Computed values

At the LDA level, the (111) surface of Co3Fe in Pm-3m (6.0 Å film) shows a net magnetic moment μ of 1.87 μB/atom.